First-principles data

Li5Pd6In5 (space group C2/m, monoclinic) / r²SCAN+rVV10 / magnetic moment per atom: 0.00 μ_B/atom
Zr2ZnGa7 (space group Imm2, orthorhombic), no spin / DFT-PBE / ΔEf: -0.36 eV per atom
Rb2SnI6 (space group P2_1/c, monoclinic) / DFT-HSE06 / theoretical band gap: 1.37 eV
LuOBr (space group Pmmn, orthorhombic) / r²SCAN+rVV10 / G-modulus: 21 GPa / elastic modulus (E): 53 GPa
GdGaWO6 (space group P2_1, monoclinic) / DFT-r2SCAN / maximum local moment m_max: 6.86 μB / net magnetization: 0.00 T / energy advantage of parallel spin alignment over the best alternative arrangement: -1 meV per magnetic atom
Li2TiVO5 (space group P4/nmm, tetragonal) / r²SCAN+U / ΔEf: -2.71 eV per atom
K2GeTeS2 (space group C2/m, monoclinic) / DD-r²SCANH with spin-orbit coupling / theoretical band gap: 2.91 eV
RbLa3O4Br2 (space group P4/mmm, tetragonal) / DFT-r2SCAN / volume: 23.0 A^3/atom
K6TcAs3O (space group P6_3mc, hexagonal) / DFT-r2SCAN / magnetic moment per atom: 0.18 μ_B/atom
A15 V3Co / DFT-r2SCAN / D_calc: 7.15 g/cm3 / E_coh per atom: 4.85 eV per atom / density of states at the Fermi energy: 0.50 per eV per atom
γ-Sr2GeSe4 / DFT-PBE / magnetic moment per atom: 0.00 μ_B/atom
Be4ZrN4 (space group P2/m, monoclinic) / DFT-r2SCAN / ΔEf: -1.22 eV per atom